Simulation summary

α-Al2O3 [R-3c], Y on Al's site next to a vacancy of O, in its lowest form at each charge | HSE06 (remark: not checked against measurements) | transition level above valence band (+2/+1) 3.37 eV | pressure coefficient of the transition level's height above the valence band (+2/+1) -18 meV/GPa | pressure coefficient of the transition level's depth below the conduction band (+2/+1) 69 meV/GPa
free-standing ZrO2 slab (parent phase: antipolar orthorhombic Pbca, orientation: (100), cation layers: 6), indexed on a 10.1 × 5.3 × 5.1 Å cell, with 1 HF taken up on each face per 27 Å² cell | LDA on r2SCAN+rVV10 geometries (remark: not checked against measurements; the bare film is only metastable) | energy change from the bare film (per HF taken up, negative if favorable) -2.486 eV
Rh interstitial in a-Na2Si2O5, charge -1, mean over cells' lowest sites | r2SCAN (remark: a learned potential made the glass) | Bader charge of Rh -0.49 e | net spin moment 0.0 μB
the reaction CoCp2* → Co(cyclo[CCHCHCHCH])(Cp)* + H* on Co/Si-terminated CoSi(100) precovered with 6.4 Cl per nm², 1.56 nm² cell | optB88-vdW//rev-vdW-DF2 (remark: the same calculation in rev-vdW-DF2 missed its lab check on clean surfaces' barriers; it binds differently on the clean surface) | energy of the transition state less that on the clean surface, both relative to the gas -0.37 eV
missing O atom with H added, near the boundary of amorphous Al2O3 on amorphous SiO2, 1.7 Å into the amorphous SiO2 from interface 1 | HSE06 (remark: one site in one model) | net spin moment (charge state -1) 0.00 μB | length of the H atom's shortest bond, to Si (charge state -1) 1.493 Å | intrinsic atomic orbital (IAO) charge of the H atom (charge state -1) -0.23 e
rutile SnO2 [P42/mnm], vacancy of O, net spin 0 μB at charge +2 and 1 μB at charge +1 | r2SCAN + one-dimensional multiphonon theory with HSE06 coupling (remark: from an extrapolated curve; near or past the s-wave limit, so it only shows fast capture; such values missed their lab check badly, and real capture can be far faster) | direct multiphonon capture cross-section at 300 K (electron capture at charge +2) 2e-12 cm²
tungsten thermal ALD on W(110) with W((CH3)3CN)2(N(CH3)2)2 in the first half-cycle and NH3 in the second, doses: 10 Pa for 2 s then 100 Pa for 10 s, with 5 s purges | a mean-field microkinetic model on r2SCAN+rVV10//rev-vdW-DF2 (worse than guessing on published processes) (remark: this model missed its lab check; the model has no sink for the precursor's carbon, so any that stays limits growth; no growth of W, with solid WC favoured; that may be false, as this functional puts deposition too far uphill) | net W growth per cycle (200 °C) 0.00 atoms/nm² | net W growth per cycle (300 °C) 0.00 atoms/nm² | net W growth per cycle (400 °C) 0.00 atoms/nm²
Si(111), with one H on each top Si atom, etch step (*Si)SiBr3 + HBr(g) → *SiH + SiBr4(g) (HBr breaking the last Si-Si back bond; once the site has reacted with 2 HBr), 1.15 nm² cell | HSE06-D3(BJ)//r2SCAN+rVV10 (remark: its k-points omit Γ, so the gap may be too wide; may include the relief of strain in an etched pit) | theoretical gap of the thin slab with its surface states (after the step, with any gaseous product gone) 1.93 eV | highest occupied level of the slab (after the step, with any gaseous product gone, relative to vacuum) -5.30 eV | lowest unoccupied level of the slab (after the step, with any gaseous product gone, relative to vacuum) -3.38 eV
gas-phase dissociative electron attachment e⁻ + ScEt2(OH) → ScEt(OH)⁻ + C2H5 | r2SCAN-D4//ωB97X-D3(BJ) (remark: not checked against measurements) | thermochemical threshold energy at 0 K 2.10 eV
one selenium atom on suspended defect-free monolayer 1H-WSe2, at the transition state for passing through | r2SCAN+rVV10 (remark: bonds of the sheet break open; new bonds form within the sheet; the top is a crossing of two spin states, not a saddle; changing places with one of the sheet's atoms may be far easier) | distance from the sheet's mid-plane 0.00 Å | Bader charge of Se -0.31 e | magnetic moment in the PAW sphere of Se 0.20 μB | shortest distance from the guest Se to the sheet's W 2.42 Å | largest displacement of an atom of the sheet 1.47 Å | deformation energy of the sheet 6.19 eV
Pt [Fm-3m, #225], Y substituting for Pt at the unstable stacking fault for 1/6[11-2] slip on (111) | PBEsol on r2SCAN geometries (remark: not checked against measurements) | segregation energy (on the site nearest the fault plane, negative if bound) -0.254 eV
gas-phase reaction SnCl4 + CH3CH2OH → Sn(CH3CH2O)Cl3 + HCl | PBE0-D3(BJ)//ωB97X-D3(BJ) | reaction enthalpy at 298 K 50.9 kJ/mol
Cu [Fm-3m, #225], randomly distributed substitutional Ru on Cu sites, 12.0 per 100 lattice sites | PBEsol | density of states at the Fermi level 0.53 states/(eV atom)
Ru(0001)-(2×2)-O (hcp hollow, 1/4 ML), band of the Pt-C stretch of CH3 bonded to Pt (one mode per cell) at the reacting site after the step Pt(MeCp)Me3 → Pt(MeCp)Me2* + Me*, 1.0 nm² cell | r2SCAN+rVV10 (remark: the product may have lower forms) | mean length of the stretching bonds 2.081 Å | Cartesian force constant between the bond's two atoms (along the bond) 8.7 eV/Å²
amorphous In-Ga-Zn-O (In:Ga:Zn = 3:2:1), O atom (bonded to 2 Ga and 1 Zn; 3.57 Å from the defect) at an O vacancy (charge 0; the missing O was bonded to 1 In, 2 Ga and 1 Zn; nearest metals Ga at 1.8 Å, In at 1.8 Å, Zn at 2.5 Å, Ga at 2.5 Å and Ga at 3.5 Å) | r2SCAN (remark: such values missed their lab check; a learned potential made the glass) | quadrupole coupling C_Q of ¹⁷O 3.75 MHz | field-gradient asymmetry η 0.43
an extra Cl atom in amorphous Ta4N, in one cell, at the highest saddle of the easiest endless path, with nearby atoms Ta 2.47, Ta 2.47, Ta 2.49, Ta 2.51, Ta 2.62, Ta 2.98 Å away, without zero-point energy | RPBE on rescaled r2SCAN geometries (remark: not checked against measurements; for H in metallic glasses such barriers are mostly above the measured ones; a learned potential made the glass) | activation energy of permeation (per atom, from Cl2 gas) 2.59 eV
fluorinated monoclinic HfO2(-111), with 18.3 F per nm², then modified (O replaced by 2 F: 2.3 per nm²), recoil ejection of HfF2 from the surface, kick along the outward normal to the group HfF2 as a whole, which has 5 Hf-F bonds to the surface and whose Hf lies 1.52 Å below the highest atom, 1.31 nm² cell at 0 K | r2SCAN molecular dynamics (remark: not checked against measurements; may be off, as the trajectory didn't conserve energy well) | outward kinetic energy left to the HfF4 once it has escaped (estimated after a recoil of 10.04 eV) 0.45 eV
reaction MoBr* + H* → Mo* + HBr* on Mo/Si-terminated tetragonal MoSi2(110) | RPBE//rev-vdW-DF2 (remark: this method puts whole depositions too far uphill) | reaction energy (each species adsorbed separately) 2.02 eV
tetragonal BaTiO3 [P4mm], Mn on Ti's site | HSE06 (remark: the perfect host is probably unstable at 0 K; this method missed its lab check on levels) | zero phonon line (electron capture at charge 0) 1.85 eV | relaxation energy (electron capture at charge 0) 1.77 eV | mean phonon energy (electron capture at charge 0) 69 meV | lower bound on the Huang Rhys factor (electron capture at charge 0) 25.6 | classical barrier to nonradiative capture (electron capture at charge 0) 0.00 eV
the third transition state in the aqueous oxidation of the Si-Si bond of SiF3-SiH3 (a cluster model of silicon) by H2O2 with F⁻, 3 further explicit waters, etchant at 1 mol/L, its parts already together, multistep oxidation; at this point: Si-O forms, Si-Si breaks, O-O breaks and H transfer | B3LYP-D4/C-PCM | Si-Si distance (bond to the leaving group) 2.451 Å | magnitude of the imaginary frequency 454 cm-1
ZnO, (Si_Zn–Cu_Zn) defect complex, charge +2, C1 symmetry | PBEsol at r2SCAN's lattice | mean distance from Si to 4 O neighbours (for the defect's Si) 1.673 Å
beta-Si3N4 [P6_3/m, #176], (C_N–B_Si) defect complex, on the N site with 3 Si neighbours at a mean 1.73 Å, net spin 0 μB at charge 0 and 1 μB at charge -1 | HSE06 (remark: from an extrapolated curve; such barriers missed their lab check, and real ones can be far lower) | classical capture barrier from the configuration-coordinate curves (electron capture at charge 0) 0.04 eV
amorphous In-Ga-Zn oxide (In:Ga:Zn = 1:3:6), O atom (bonded to 2 Ga and 1 Zn; 3.42 Å from the defect) at an O vacancy with one H 3.7 Å away (charge -1; as H on metal; the missing O was bonded to 1 Ga and 3 Zn; the metals nearest to the vacant site are Ga at 1.3 Å, Ga at 1.7 Å, Zn at 2.3 Å, Zn at 3.3 Å and Zn at 3.4 Å) | LAK on r2SCAN geometries (remark: such values missed their lab check; a learned potential made the glass; metals trap two of the electrons, and in HSE06 such forms are almost never as stable as charge +1) | quadrupole coupling C_Q of ¹⁷O 5.49 MHz
bare Pd(111), Cl atom (bonded to Hf) of intact adsorbed HfCl4, coverage 0.95 per nm² | PBEsol ΔSCF on r2SCAN+rVV10 geometries (remark: not checked against measurements; a charge-transfer final state, so the main line may lie higher) | core-level Cl 2p3/2 binding-energy shift (relative to Cl bonded to Hf in gaseous HfCl4, after adding the adsorbate-free surface's work function) -2.92 eV